Computed values

[r²SCAN] hexagonal AlAuLa [#187]: resistivity × MFP, worst axis = 27.6 ×10⁻¹⁶ Ω m²